Formula & System & Functional & Remark & Rising-edge energy at 0.25 Mb in the O K-edge absorption spectrum [eV] & Center of mass of the O K-edge XAS spectrum between 528 and 548 eV [eV] & X-ray absorption peak energy Ep (O K edge, 1st of 3 peaks) [eV] & Energy position of oxygen K-edge XANES peak 2 of 3 [eV] & O K-edge photoabsorption peak location (no. 3 of 3) [eV] \\
\hline
a-Ga-Zn-O (cation ratio Ga:Zn = 1:2) & O atom (neighbours Zn at 1.90 Å (which has 4 O), Zn at 1.90 Å (4 O), Zn at 1.91 Å (4 O)), undefected host, quenched structure no. 3, broadening width 1 eV, energies corrected to reproduce the experimental peak in ZnO & r2SCAN with a full core hole & such values missed their lab check; a learned potential made the glass & 531.47 & 538.54 & 534.4 & 536.6 & 542.2 \\